First-principles data

crystal; system; method; remark; ¹⁷O quadrupole coupling constant (C_Q) [MHz]
InGaZnO4 (amorphous); "O atom (bonded to 1 In, 1 Ga and 1 Zn; 3.72 Å from the defect) at interstitial H (charge +1; as a hydroxyl; nearest metals Ga at 2.4 Å, Ga at 2.6 Å, In at 2.7 Å, In at 2.8 Å and In at 2.8 Å)"; HSE06 on r²SCAN geometries; "such values missed their lab check; a learned potential made the glass"; 4.78